According to r2SCAN, VScB₄ (#191) has a width of the energy range where the principal components of Re ε differ in sign of 0.00 eV and a mean imaginary dielectric constant ε₂ due to interband transitions at wavelengths of 800 to 2500 nm of 35. At the r2SCAN level, Y₄CTe₂Se (#10) shows an ε_2^inter(0.5 eV) of 21, an ε_2^inter(0.75 eV) of 13, an ε_2^inter(1 eV) of 8.7, an ε_2^inter(1.25 eV) of 6.3, an ε_2^inter(1.5 eV) of 6.5 and an ε_2^inter(2 eV) of 6.8.